At the r2SCAN+rVV10 level, P-3m1 Ni2In3(01-11) on I-43d Cu15Si4(100) shows a work of interfacial separation of 2.32 J m⁻², a shortest nearest-neighbor distance across the interface of 2.21 Å and a Φ(Ni$_{2}$In$_{3}$) − Φ(Cu$_{15}$Si$_{4}$) of -0.44 eV.
According to a dielectric-dependent hybrid with spin–orbit coupling, the junction between PbZrO$_{3}$ and SrZr$_{0.75}$Ti$_{0.25}$O$_{3}$, coherently strained to (001)-oriented SrZr$_{0.75}$Ti$_{0.25}$O$_{3}$ (remark: this method failed a lab check: barrier for electrons) has a conduction band offset E$_{c}$(SrZr$_{0.75}$Ti$_{0.25}$O$_{3}$) − E$_{c}$(PbZrO$_{3}$) of 0.210 eV.
At the r2SCAN+rVV10 level, Zn(0001) grown on YF$_{3}$(010) (remark: this method failed a lab check: work of separation) shows a work of interfacial separation of 0.31 J m⁻².
According to r2SCAN+rVV10 with HSE06 band edges, ScAl$_{3}$(110) deposited on Rh$_{2}$S$_{3}$(100) (remark: this method failed a lab check: a barrier's change between two metals on one substrate) has an E$_{c}$ − E$_{F}$ at the interface of 0.47 eV and an E$_{F}$ − E$_{v}$ at the interface of 0.67 eV.
According to r2SCAN with HSE06's opening, amorphous SiO2/largely crystalline HfO2 with an oxide layer of 75% Pa and 25% Ga (remark: a learned potential made the glass) has a theoretical slab E$_{g}$ of 4.130 eV.
At the r2SCAN+rVV10 level, Ti$_{3}$AlN(100) grown on cubic LaAlO$_{3}$(110) (remark: this method failed a lab check: work of separation) shows a work of interfacial separation of 1.73 J m⁻².
According to r2SCAN+rVV10, P63/mmc Ru(10-11) on Pnnm CaCl2(010) has a shortest nearest-neighbor distance across the interface of 2.46 Å and a dipole-induced potential shift at the interface of -0.13 eV.
According to r2SCAN+rVV10 with HSE06 band edges, P6/mmm ZrB2(10-11) on F-43m ScPtSb(110) (remark: this method failed a lab check: a barrier's change between two metals on one substrate) has an E$_{c}$ − E$_{F}$ at the interface of 0.91 eV and an E$_{F}$ − E$_{v}$ at the interface of -0.13 eV.
As measured, NiSi2 on SiC (6H) has a Schottky barrier for electrons of 0.4 eV (300 K, n-type, I-V). According to r2SCAN with HSE06 band edges, a film of NiSi$_{2}$ on 3C-SiC(001) (remark: this method failed its lab check) has an E$_{c}$ − E$_{F}$ at the interface of 0.63 eV and an E$_{F}$ − E$_{v}$ at the interface of 1.59 eV.
At the r2SCAN+rVV10 level, a ZnSnAs$_{2}$(110)/AgInS$_{2}$(110) junction (remark: not checked against measurements) shows a valence band offset E$_{v}$(ZnSnAs$_{2}$) − E$_{v}$(AgInS$_{2}$) of 0.72 eV and a conduction band offset E$_{c}$(ZnSnAs$_{2}$) − E$_{c}$(AgInS$_{2}$) of 0.21 eV.
According to r2SCAN+rVV10, F-43m AlP(110) on I-42d CuAlSe2(110) (remark: this method missed its lab check) has a conduction band offset E$_{c}$(AlP) − E$_{c}$(CuAlSe$_{2}$) of -0.38 eV.
According to HSE06 hybrid DFT, phosphorus impurity on the Si site at the C49 TiSi$_{2}$(131)/Si(111) interface (1.3 x 10^14 cm^-2) (remark: an idealized interface; the same calculation in r2SCAN failed its lab check) has an energy change on moving the impurity from the main interface site to a substitutional site in the silicon interior of 1.30 eV, an E(Si site, 3rd atomic layer of Si) − E(main interface site) of 0.57 eV, a relative energy E$_{rel}$ on a lattice site in the 1st atomic plane of Si (main interface site taken as zero) of 0.00 eV and an energy cost of moving the impurity from the main interface site to a substitutional Si site in the bulk of C49-TiSi$_{2}$ of 0.97 eV.